r2SCAN+rVV10 run on a free-standing (211) film of 5 cation layers cut from antipolar orthorhombic (Pbca) Hf0.5Zr0.5O2, indexed on a 10.0 × 5.2 × 5.1 Å cell, Hf and Zr in alternate planes, with 4 × (O replaced by NH) on each face per 90 Å² cell (remark: not checked against measurements; sensitive to the arrangement of H; the k-mesh can miss a band edge) finished: electron affinity from the bulk band edge for the surface with the higher vacuum level = 2.11 eV, bulk-referenced electron affinity (lower-vacuum-level side) = 2.07 eV